Computed values

* tetragonal-phase (P4mm) BaTiO3(001) with SrO-terminated SrRuO3(001) top and bottom contacts shorted together, 17 cation planes thick, ending in TiO2, cubic perovskite SrRuO3 strained to fit the film, abrupt single-domain model, with Al in place of all the outermost cations at its top interface, polarized toward the top interface: LDA on r²SCAN+rVV10 geometries (remark: the same calculation in HSE06 missed its lab check; sensitive to spin) n-type Schottky barrier with polarisation pointing away from the interface 0.94 eV, electron Schottky barrier height with polarization pointing toward the interface 0.91 eV, depth of the valence-band maximum below the electrode Fermi level (P away from the interface) 0.84 eV, hole Schottky barrier height with polarization pointing toward the interface 0.87 eV
* a shorted capacitor of polar (Pca21) Hf0.5Zr0.5O2 (001) between Ti-ended TiN(111) electrodes, 8 cation planes thick, ordered alloy, rock-salt TiN strained to fit the film, abrupt single-domain model, polarization counted from cubic fluorite, with 1/2 O removed for each outermost cation at its top interface, polarized toward the top interface: RPBE on r²SCAN+rVV10 geometries (remark: the same calculation in HSE06 missed its lab check; the film became distorted at an interface) n-type Schottky barrier with polarisation pointing away from the interface 0.74 eV, electron Schottky barrier height with polarization pointing toward the interface 0.55 eV, depth of the valence-band maximum below the electrode Fermi level (P away from the interface) 3.39 eV, hole Schottky barrier height with polarization pointing toward the interface 3.58 eV